When hexagonal SrRh6As4 in P-6m2 (r2SCAN-relaxed structure) is calculated with r2SCAN+SOC, the ballistic conductance per unit area across the (0001) plane is 0.387 ×10¹⁵ S/m², the ballistic conductance per unit area across the (10-10) plane is 0.380 ×10¹⁵ S/m², the ballistic conductance per unit area across the (11-20) plane is 0.388 ×10¹⁵ S/m² and the ballistic conductance per unit area across the (10-11) plane is 0.383 ×10¹⁵ S/m².

We ran GGA-PBEsol on polar orthorhombic ZrO2 with Te substituting for 12.5% of the cations (fully relaxed (zero stress), one Zr28Te4O64 SQS realization, single ferroelectric domain, Voigt axes 1 ∥ long lattice vector and 3 ∥ P counted from fluorite) (remark: not checked against measurements) and found that its C11 is 334 GPa, its C22 is 332 GPa, its C33 is 331 GPa, its C23 is 119 GPa, its C13 is 110 GPa and its C12 is 144 GPa.